First-principles data

LaBi3S6 [P21/m] was studied in HSE06, where its calculated band gap equals 2.0 eV.

NiSnF4 [C2/c] was studied in HSE06, where its volume equals 14 Å³ per atom.

Within r2SCAN, a dilute Sn dopant in TaVB3 [Cmcm] is found to have a heat of solution of Sn of 4.15 eV, a heat of solution of Sn at saturation of 4.15 eV and a change of volume by one atom of Sn of 7.0 Å³.

Within r2SCAN, Fe14InSi [P4/mmm] is found to have a net moment of 2.3 μB per atom.